DFT results

When InSb(110) on a Bi2OS2(001) substrate is calculated with r2SCAN+rVV10 with HSE06 band edges, the valence band step from Bi2OS2 to InSb is 0.72 eV and the conduction band step from Bi2OS2 to InSb is 0.12 eV.
When C4H10HgS2 (C2/c) is calculated with r2SCAN+rVV10, the Hg-site Vzz is -65.2 ×10²¹ V/m², the (Vxx − Vyy)/Vzz at the Hg site is 0.02, the magnitude of e²qQ/h at the Hg site is 610 MHz and the highest zero-field quadrupole resonance frequency of the Hg nuclei is 305 MHz.
When W on N's site in Mg3WN4 (Pmn21) (site 2a at 0 0.83 0.14) is calculated with HSE (remark: further charges may be stable), the trap depth Ec − Et (2−/3−) is 0.06 eV.
When Co2Rh5Ir3 (C2/m) is calculated with r2SCAN with spin–orbit coupling, the magnetocrystalline anisotropy energy per unit volume is 1.43 MJ/m³ and the magnetic anisotropy energy (MAE) is 0.60 meV per magnetic atom.
When electrons in γ-Ca3(PO4)2 is calculated with HSE06 with spin–orbit coupling, the S (900 K, doping 1e+18 cm⁻³) is -691 μV K⁻¹, the S (900 K, doping 1e+19 cm⁻³) is -494 μV K⁻¹, the S (900 K, doping 1e+20 cm⁻³) is -307 μV K⁻¹ and the S (900 K, doping 1e+21 cm⁻³) is -152 μV K⁻¹.
We ran r2SCAN with spin–orbit coupling on Sr3Ti2O5F4 (I4/mmm) and found that its intrinsic Seebeck coefficient along the a axis at 900 K is -198 μV K⁻¹.
When Ti3VC4 (Cmmm) is calculated with r²SCAN, the u_rms(Ti) along a at 298 K is 0.051 Å, the RMS atomic displacement (Ti, b axis, 298 K) is 0.051 Å, the root-mean-square displacement of titanium along the c axis at 298 K is 0.050 Å, the u_rms(V) along a at 298 K is 0.059 Å, the RMS atomic displacement (V, b axis, 298 K) is 0.058 Å and the root-mean-square displacement of vanadium along the c axis at 298 K is 0.065 Å.
We ran r²SCAN on Al4 Ir1 Ni2 Ru1 (R-3m) and found that its elastic constant C44 is 59.5 GPa and its elastic constant C14 is -47.0 GPa.
When KVO2(SeO4)·3H2O (P21) is calculated with r²SCAN, the u_rms(H) along a at 298 K is 0.183 Å, the RMS atomic displacement (H, b axis, 298 K) is 0.195 Å, the root-mean-square displacement of hydrogen along the c axis at 298 K is 0.189 Å, the u_rms(Se) along a at 298 K is 0.083 Å, the RMS atomic displacement (Se, b axis, 298 K) is 0.106 Å and the root-mean-square displacement of selenium along the c axis at 298 K is 0.108 Å.
When MnPd3In2 (P4/mmm) is calculated with r2SCAN with spin–orbit coupling, the orbital contribution to the Mn magnetic moment with spins oriented along the c axis is 0.014 μB and the Mn orbital magnetic moment (spin quantization axis along a) is 0.010 μB.
When a Cl substitutional on O in Ge1 Mg2 O4 (Pnma) (site 8d at 0.16 0.52 0.27) is calculated with r2SCAN with HSE06 band edges, the trap depth Ec − Et (1+/1−) is 0.85 eV.
When Pd1 Rh3 V2 (Cmmm) is calculated with r2SCAN with spin–orbit coupling, the magnetocrystalline anisotropy energy per unit volume is 0.26 MJ/m³, the magnetic anisotropy energy (MAE) is 0.067 meV per magnetic atom, the μ₀H_a is 3.0 T, the magnetic hardness parameter κ is 2.57 and the theoretical (BH)_max is 10 kJ/m³.
When Fe1 K1 S3 Ti1 (Cmcm) is calculated with r2SCAN with spin–orbit coupling, the magnetocrystalline anisotropy energy per unit volume is 0.11 MJ/m³ and the magnetic anisotropy energy (MAE) is 0.088 meV per magnetic atom.
When Au(SeH)Se (C2/m) is calculated with r2SCAN+rVV10, the Au-site Vzz is 24.1 ×10²¹ V/m², the (Vxx − Vyy)/Vzz at the Au site is 0.35, the magnitude of e²qQ/h at the Au site is 319 MHz and the highest zero-field quadrupole resonance frequency of the Au nuclei is 162 MHz.
We ran r²SCAN on zinc blende GeSi (F-43m) (remark: signs depend on the cell's orientation) and found that its ionic Pockels coefficient r41 is -0.06 pm/V.
We ran DD-RSH-CAM on a C substitutional on N in B5 I1 Mg8 N10 (Imma) (site 16j at 0.14 0.12 0.1) and found that its trap level Et − Ev (1+/0) is 1.51 eV and its donor ionization energy (1+/0) is 3.86 eV.
When holes in GaAl4Sb5 (Imm2) is calculated with HSE06 with spin–orbit coupling, the peak thermoelectric power factor per relaxation time at 900 K for a thermopower magnitude of 100 μV/K or more is 32 ×10¹⁰ W/(m K² s).
When Zr6IrSe2 (P-62m) is calculated with r²SCAN, the Ir-site Vzz is 30.9 ×10²¹ V/m², the (Vxx − Vyy)/Vzz at the Ir site is 0.00, the magnitude of e²qQ/h at the Ir site is 609 MHz and the highest zero-field quadrupole resonance frequency of the Ir nuclei is 304 MHz.
We ran r²SCAN on KVO2(SO4) (P212121) and found that its u_rms(K) along a at 298 K is 0.156 Å, its RMS atomic displacement (K, b axis, 298 K) is 0.160 Å, its root-mean-square displacement of potassium along the c axis at 298 K is 0.143 Å, its u_rms(V) along a at 298 K is 0.105 Å, its RMS atomic displacement (V, b axis, 298 K) is 0.110 Å and its root-mean-square displacement of vanadium along the c axis at 298 K is 0.101 Å.
When Al1 Ir2 Mg1 (P4/mmm) is calculated with r²SCAN, the Ir-site Vzz is 2.34 ×10²¹ V/m² and the (Vxx − Vyy)/Vzz at the Ir site is 0.00.
We ran r2SCAN+U on Co1 Mg1 Mn3 O8 (Cm) and found that its mh at 16° to [100] is 1.1 m0, its hole mass along the b-axis is 2.3 m0 and its m* of holes at 16° from the normal to (001) is 2.4 m0.
We ran r2SCAN with HSE06 band edges on a W substitutional on Ta in Ca2 O7 Ta2 (C2/m) (in the growth that favours it most) (remark: further charges may be stable) and found that its E_form at the VBM (q = +1) is -3.49 eV, its E_form at the VBM (q = 0) is 0.80 eV, its E_form at the VBM (q = -1) is 6.08 eV and its E_form at the VBM (q = -2) is 11.83 eV.
We ran DD-RSH-CAM on an Al substitutional on Ge in rutile GeO2 (remark: further charges may be stable) and found that its trap level Et − Ev (1+/0) is 1.29 eV and its donor ionization energy (1+/0) is 3.91 eV.
When Fe4 In1 Rh5 (P4/mmm) is calculated with r2SCAN with spin–orbit coupling, the magnetocrystalline anisotropy energy per unit volume is -0.75 MJ/m³ and the magnetic anisotropy energy (MAE) is -0.17 meV per magnetic atom.